formula; space group; functional; result
BaAg2Sn; R-3m; r²SCAN; states at Fermi level with spin-orbit coupling 0.29 per eV per atom
SrAu9Al3; C2/m; r²SCAN; states at Fermi level with spin-orbit coupling 0.30 per eV per atom
TiTaPd6; P4/mmm; r²SCAN; states at Fermi level with spin-orbit coupling 0.75 per eV per atom
Ti2TeSe; P21/c; r²SCAN; states at Fermi level with spin-orbit coupling 0.56 per eV per atom
Ba2Sr6PdPt; Fm-3m; r²SCAN; states at Fermi level with spin-orbit coupling 0.58 per eV per atom
LaPdSb2; P4/nmm; r²SCAN+rVV10; states at Fermi level with spin-orbit coupling 0.68 per eV per atom
Ti4AuInN2; P-6m2; r²SCAN; states at Fermi level with spin-orbit coupling 0.53 per eV per atom
Ba4Au3S; Pm; r²SCAN; states at Fermi level with spin-orbit coupling 0.42 per eV per atom
Zr4W3; P6/mmm; r²SCAN; "states at Fermi level with spin-orbit coupling 0.81 per eV per atom; cohesive energy with spin-orbit coupling 6.41 eV/atom"
Sc3Au4Ge2Si2; Immm; r²SCAN; states at Fermi level with spin-orbit coupling 0.21 per eV per atom
TbSnGe; Cmcm; r²SCAN; states at Fermi level with spin-orbit coupling 0.40 per eV per atom
Ca3YHf2As6; C2/m; r²SCAN; states at Fermi level with spin-orbit coupling 0.22 per eV per atom
HfFe3Si2; C2/m; r²SCAN; "states at Fermi level with spin-orbit coupling 0.38 per eV per atom; cohesive energy with spin-orbit coupling 5.27 eV/atom"
MgRhAuZn; Pmmm; r²SCAN; states at Fermi level with spin-orbit coupling 0.23 per eV per atom
Ta3Ga7; C2/m; r²SCAN; states at Fermi level with spin-orbit coupling 0.30 per eV per atom
SrLa4Sb5; Immm; r²SCAN+rVV10; states at Fermi level with spin-orbit coupling 0.38 per eV per atom
La6Bi3Sb2Se; C2/m; r²SCAN+rVV10; states at Fermi level with spin-orbit coupling 0.25 per eV per atom
Ca5Zn4Sn; P4/mmm; r²SCAN; states at Fermi level with spin-orbit coupling 0.57 per eV per atom
RhPdZnSn; F-43m; r²SCAN; states at Fermi level with spin-orbit coupling 0.51 per eV per atom
Tl2GaSnSe4; C2; r²SCAN+rVV10; states at Fermi level with spin-orbit coupling 0.18 per eV per atom
Y3CoSn3; C2/m; r²SCAN; states at Fermi level with spin-orbit coupling 0.56 per eV per atom
Ca2Au3GaGe4; P-4m2; r²SCAN; states at Fermi level with spin-orbit coupling 0.22 per eV per atom
Cr4Rh3Ir2; C2/m; r²SCAN; "states at Fermi level with spin-orbit coupling 0.86 per eV per atom; cohesive energy with spin-orbit coupling 4.89 eV/atom"
Mg8PdSn2; Immm; r²SCAN; states at Fermi level with spin-orbit coupling 0.29 per eV per atom
Ba6InSn2; Immm; r²SCAN; states at Fermi level with spin-orbit coupling 0.57 per eV per atom
Hf3Ni4P4; Immm; r²SCAN; "states at Fermi level with spin-orbit coupling 0.33 per eV per atom; cohesive energy with spin-orbit coupling 5.54 eV/atom"
WNi2; Immm; r²SCAN; "states at Fermi level with spin-orbit coupling 0.57 per eV per atom; cohesive energy with spin-orbit coupling 5.60 eV/atom"
Pd6AuIn8; R-3; r²SCAN; states at Fermi level with spin-orbit coupling 0.38 per eV per atom
ScHf2Ag; Pmma; r²SCAN; states at Fermi level with spin-orbit coupling 0.70 per eV per atom
SrPdPuSe3; Cmcm; r²SCAN; states at Fermi level with spin-orbit coupling 0.25 per eV per atom
Sc2HfRu3; P-3m1; r²SCAN; "states at Fermi level with spin-orbit coupling 0.56 per eV per atom; cohesive energy with spin-orbit coupling 6.09 eV/atom"
Cu3Au; Pmmn; r²SCAN; states at Fermi level with spin-orbit coupling 0.29 per eV per atom